First-principles data

| Formula | System | Method | Remark | Defect binding energy at the domain wall, where positive values favour binding [eV] |
|---|---|---|---|---|
| polar orthorhombic Pca2₁ Hf0.5Zr0.5O2 with Y on an Hf site paired with a vacant O site at the 180° domain wall on (100) | with the tetragonal pattern reversed and the polar layers in register, cations ordered in planes that alternate along c, charge +1, defect at (0, 0, 0) and (-0.25, -0.25, 0.25) of the non-polar parent's cell, 3-fold O site, one defect per 51 Å² of wall | PBEsol on r²SCAN+rVV10 geometries | not checked against measurements; the wall doesn't stay at some places; the wall slides freely from some places; the wall is held partway through a step, so it depends on the defects' spacing; uncorrected for its images' field, which can attract the wall | 1.009 |